DFT results

HSE run on O vacancy near the amorphous La2O3/amorphous SiO2 interface, 4.0 Å into the amorphous La2O3 from interface 2, at a site bonded to 4 La (remark: one site in one model; the glass itself may hold the carrier; the defect moves or rebonds away from this site; not converged with the cell's size; a lower structure may be missing; this method missed its lab check) finished: E(+2/0) − EV, with EV of amorphous La2O3 = 4.28 eV, (+2/0) charge transition level below the CBM of amorphous La2O3 = 0.44 eV, E(+2/0) − EV, with EV of amorphous SiO2 = 6.38 eV, (+2/0) charge transition level below the CBM of amorphous SiO2 = 1.09 eV